Calculated properties

## ordered Ga0.375Al0.625As [Pmm2], Sn_Ga (site 2 of 2), on 1 of 6 sublattice sites
DFT-HSE06 results
computed widest gap near the Fermi level: 1.675 eV
computed gap between filled and empty levels: 0.000 eV

## In3NP2 [I-4m2], Fe_In (next to 2 N and 2 P), on 1 of 15 sublattice sites
DFT (LDA) results
remark: doubtful: it includes the strain energy of another functional's geometry
substitution energy: 1.22 eV

## CdHg3S2Te2 [R3m]
DFT-HSE06 results
computed gap between filled and empty levels: 0.000 eV

## Hf2TiRh2NiAl3 [Amm2], neutral V_Al (4-fold site), 27-atom simulation cell
r²SCAN+SOC results
density of states within about 0.4 eV of the Fermi level: 0.508 states/eV per atom

## Ti2Ir2Co2GaAl [P-4m2], neutral Co_Ti (site 1 of 2), 32-atom simulation cell
PBEsol+DMFT results
largest lasting moment of a d shell in the paramagnet: 1.404 μB
largest instantaneous moment of a d shell: 1.782 μB

## BaNi4Ga6 [P-6m2], neutral H interstitial, 33-atom cell
HISS results
density of states within about 0.4 eV of the Fermi level: 0.271 states/eV per atom

## HfZrC [P3m1], neutral V_Hf, 27-atom simulation cell
DFT-PBEsol results
density of states within about 0.4 eV of the Fermi level: 0.780 states/eV per atom

## TiMnCoGe [F-43m], neutral Mn-on-Ge antisite, 32-atom cell, from the pure elements
MACE-MPA-0 (machine-learned potential) results
defect formation energy: 1.13 eV